Simulation summary

r2SCAN+rVV10 run on AlGeTe (space group #166) finished: electrons per atom (filled shells, Al 3p) = 1.8, electrons per atom (filled shells, Ge 4s) = 1.3, band centre from the valence band top (filled shells, Ge 4s) = -8.92 eV, electrons per atom (filled shells, Ge 4p) = 2.8, band centre from the valence band top (filled shells, Ge 4p) = -3.13 eV, electrons per atom (filled shells, Te 5s) = 1.7
r2SCAN+rVV10 run on ordered Y₂Te₀.₅Se₂.₅ (space group #12) finished: bulk modulus = 42 GPa
DFT-r2SCAN run on B₄HfV₃ (space group #25) finished: shear modulus = 206 GPa, Young's modulus = 486 GPa, Poisson ratio = 0.18, density = 7.80 g/cm³, hydrostatic bulk modulus = 251 GPa, universal anisotropy index = 0.11
r2SCAN+rVV10 run on AuPd₂Te₄ (space group #12) finished: permittivity at 633 nm (ε1) = -14, permittivity at 633 nm (ε2) = 16
r2SCAN+U+rVV10 shifted to the HSE06 gap run on BrI₂V (space group #12) finished: calculated onset above band gap = 0.29 eV, onset of direct absorption at 10 per μm = 1.92 eV, direct absorption at 589 nm = 16 per μm, efficiency of an ideal solar cell 0.5 μm thick by direct absorption = 24.0 %
DFT-r2SCAN run on Sr3AuZn3 (space group C2/m) finished: plasma frequency = 3.00 eV, rms Fermi velocity = 3.76 ×10⁵ m/s, resistivity times mean free path = 23.2 ×10⁻¹⁶ Ω m², lowest plasma frequency = 1.95 eV, highest plasma frequency = 3.55 eV, resistivity times mean free path along best axis = 16.4 ×10⁻¹⁶ Ω m²
DFT-r2SCAN run on B₂Ru₅ZnZr₂ (space group #127) finished: quadrupole coupling size (Zn) = 2.91 MHz, highest NQR line (Zn) = 0.873 MHz, field gradient Vzz (B) = 0.20 ×10²¹ V/m², field gradient's asymmetry (B) = 0.37, quadrupole coupling size (B) = 0.195 MHz, highest NQR line (B) = 0.099 MHz
DFT-r2SCAN run on LaRh₈Sr₃ (space group #160) finished: field gradient Vzz (La) = 0.83 ×10²¹ V/m², field gradient's asymmetry (La) = 0.00, quadrupole coupling size (La) = 4.13 MHz, highest NQR line (La) = 0.884 MHz
DFT-r2SCAN run on PVZr (space group #129) finished: energy of formation = -1.21 eV per atom
r2SCAN+U run on LiMnNaO₃ (space group #12) finished: quadrupole coupling size (Mn) = 10.4 MHz, highest NQR line (Mn) = 2.75 MHz
r2SCAN+rVV10 run on Br₄CuK₂ (space group #123) finished: mean electron mass = 7.90 electron masses
DFT-r2SCAN run on V3FeRh4 (space group Pmc21) finished: electrons per atom (filled shells, V 3d) = 3.8, band centre from the Fermi level (filled shells, V 3d) = -2.44 eV, electrons per atom (filled shells, Fe 3d) = 6.5, band centre from the Fermi level (filled shells, Fe 3d) = -3.52 eV, electrons per atom (filled shells, Rh 4d) = 8.3, band centre from the Fermi level (filled shells, Rh 4d) = -3.41 eV
r2SCAN+rVV10 run on Ba4SbTe2I (space group P2/m) finished: energy of formation = -1.87 eV per atom
r2SCAN+rVV10 run on Ba₂S₃ (space group #109) finished: gap slope with pressure = -21.9 meV/GPa, calculated gap slope with log volume = 0.83 eV, calculated least direct gap slope with log volume = 0.85 eV, hydrostatic bulk modulus = 38.0 GPa
DFT-r2SCAN run on H₂PSU₂ (space group #164) finished: absorption of a small sphere in water (400 to 700 nm) = 7.2 μm²/μm³, absorption of a small sphere in water (700 to 1350 nm) = 7.0 μm²/μm³
DFT-r2SCAN run on SrPdIO6 (space group C2) finished: volume = 14.4 Å³ per atom